When a free-standing (-111) film of 6 cation layers cut from monoclinic (P21/c) ZrO2 (bare, doped with 1 Sr for Zr and 1 O vacancy per 44 Å² cell, dopants in the second cation layer) is calculated with r²SCAN+rVV10 (remark: not checked against measurements), the ⟨ECoN⟩ of Sr is 7.3, the average nearest-neighbor bond length of Sr is 2.469 Å, the ⟨q_Bader⟩ of Sr is 1.59 e, the shortest Sr–V_O distance is 1.79 Å and the mean bond-vector change far from the dopant atoms is 0.03 Å.
We ran transition-state theory on optB88-vdW//r²SCAN+rVV10 on the reaction [C4H9N]H* + HfCl4 → [C4H9N]HfCl3* + HCl at a full inhibitor layer of butylamine (bound by BuNH2 → C4H10N* + ½ H2; 6.1 per nm²), less one molecule per cell, on clean tungsten (110) surface (supercell area 1.48 nm², p_gas = 10 Pa) (remark: not checked against measurements; from a constrained structure, not a true saddle; the top may be a constrained point on the way into the layer; with estimated vibrations) and found that its Arrhenius activation energy at 250 °C, relative to the adsorbed state is 2.25 eV, its log10 k_fwd (k_fwd in s⁻¹, adsorbed reactant) at 250 °C is -9.5 and its log10 of the reactive sticking probability at 250 °C is -23.8.
We ran B3LYP-D4/C-PCM on Ge(GeH₃)(OH)₂-GeH₃ in water (starting structure, before any attack on the bond at the dash) and found that its germanium–germanium separation along the bond to the leaving group is 2.448 Å.
We ran LAK on r²SCAN geometries on an O atom (bonded to 1 Ga and 2 Zn; 3.20 Å from the defect) at an O vacancy (charge 0; the missing O was bonded to 2 Ga and 2 Zn; nearest metals Ga at 1.2 Å, Zn at 1.8 Å, Zn at 1.9 Å, Ga at 2.6 Å and Ga at 2.9 Å) in low-density amorphous InGaZnO₄ (5.53 g/cm³) (remark: such values missed their lab check; a learned potential made the glass) and found that its ¹⁷O quadrupole coupling C_Q (eQV_zz/h) is 4.44 MHz.
When an H atom (neighbours Zn at 1.78 Å (which has 3 O), Zn at 1.83 Å (3 O), Zn at 1.93 Å (3 O); nearest O at 2.91 and 2.98 Å) at an O vacancy holding one H (charge +1; as H on metal; the missing O was bonded to 4 Zn; nearest metals Zn at 1.8 Å, Zn at 1.9 Å, Zn at 1.9 Å, Zn at 2.7 Å and Ga at 3.8 Å) in amorphous Ga-Zn-O with Ga:Zn = 1:5 is calculated with r2SCAN (remark: such values missed their lab check, which had only other elements; a learned potential made the glass), the ²H C_Q is -0.036 MHz and the ηQ is 0.24.
We ran r²SCAN ΔSCF on r²SCAN+rVV10 geometries on an F atom (bonded to Ta; F-Ta 1.87 Å; one of 4 alike) of intact adsorbed TaF5 on α-cristobalite SiO₂(101) with 4.9 Q³ silanols/nm² (surface coverage 0.61 nm⁻²) (remark: not checked against measurements) and found that its F 1s XPS peak shift on the binding-energy scale (zero at F bonded to Ta in gas-phase TaF₅, with its heavy neighbor 1.88 Å away) is -0.96 eV, its initial-state part of the F 1s shift (relative to F bonded to Ta in gaseous TaF5, 1.88 Å from its heavy neighbour) is -0.19 eV and its final-state (screening) part of the F 1s shift (relative to F bonded to Ta in gaseous TaF5, 1.88 Å from its heavy neighbour) is -0.77 eV.
We ran DD-PBE0 on an interstitially incorporated O₂ molecule in amorphous indium-zinc oxide (In:Zn molar ratio of 1:2) (mean over sites next to voids) (remark: a learned potential made the glass; not checked against measurements, and a related check on crystals missed) and found that its transition level ε(-2/0) measured down from the CBM is 0.86 eV, its transition level ε(-1/0) measured down from the CBM is 1.06 eV and its transition level ε(-2/-1) measured down from the CBM is 0.67 eV.
When (Ca + Ta)-doped rutile TiO₂ (16-f.u. cell, Ti sites substituted with 1 Ca and 2 Ta) (most stable configuration found, fully relaxed cell, P1 symmetry, parent rutile axes a ≤ b, monodomain response at 0 K and fixed strain) is calculated with PBEsol (remark: the same calculation in r2SCAN+rVV10 missed its lab check; the rutile cell can't hold a distortion that may lower it; functionals disagree on how polar it is; the cell is polar, so this may be a frozen ferroelectric's response; undoped rutile TiO2 comes out much too soft), the average static permittivity ⟨εs⟩ is 195, the εs along a is 143, the εb(0) is 148 and the static dielectric tensor component εcc is 294.
We ran r²SCAN+rVV10 on the 180° wall between polar domains on the (21-30) plane of wurtzite MgSe (kinked IDB*, kink spacing 2½ cells, migrating by kink motion, +3% biaxial strain perpendicular to the polar axis) (remark: not checked against measurements; small changes of the gap are unreliable) and found that its calculated E_gap (of a single domain, on the supercell's k-mesh) is 2.96 eV, its calculated E_gap (with the walls, on the supercell's k-mesh) is 2.93 eV, its VBM shift relative to a single domain is 0.04 eV and its conduction band offset relative to a single domain is 0.00 eV.
When an ordered monolayer of the carboxylic acid C11H5F17O2 (R-COOH → RCOO* + ½ H2, R = 1H,1H,2H,2H-perfluorodecyl) on unmodified TiN (100) surface (grafting density 3.2 molecules/nm², 2 per simulation cell) is calculated with optB88-vdW on rev-vdW-DF2 geometries (remark: this kind of calculation missed its lab check; such changes were mostly too negative; noisy by about 0.05 eV), the work function shift relative to the uncoated surface is 2.07 eV.
When the gas-phase reaction WMe6 + H2O → WMe5(OH) + CH4 is calculated with CCSD(T)//PBE0-D3(BJ) (remark: not checked against measurements; the barrier from the reactants' complex may be much higher), the one-step enthalpic barrier at 298 K, measured from the isolated reactants is 41.1 kJ/mol.
When a free-standing 1.17 nm diameter [100] nanowire of RuAl [Pm-3m] (24 atoms per repeat, as Al12Ru12) is calculated with PBEsol on rescaled r²SCAN geometries (remark: functionals differ widely on its moments), the density of states at the Fermi level is 1.17 states/(eV atom).